Simulation summary

1. AlCrSbO6 (space group P4_2nm): r2SCAN+U and HSE06 max. polar LO freq. 840 cm⁻¹
2. CuAu-ordered CuInS2 (space group P-4m2): r²SCAN max. polar LO freq. 329 cm⁻¹
3. CaMgO2 (space group Pmmn): r²SCAN max. polar LO freq. 656 cm⁻¹
4. NaCdPO4 (space group Pnma): r²SCAN max. polar LO freq. 1131 cm⁻¹